1. Cs1 F6 K1 Mo1 (F-43m), ε_[111] = +2.4%, uniaxial: DFT (LDA) magnetization M 0.2 μB/atom
2. Rb4CuAsBr3 (P-6m2): DFT-PBE cell volume per atom 44 Å³ per atom
3. Mo2 Nb1 O8 V1 (Pmmm): DFT-r2SCAN (remark: doubtful) cell volume per atom 11 Å³ per atom
4. half-Heusler HfPdSn (F-43m): DFT (LDA) computed VBM–CBM gap 0.4 eV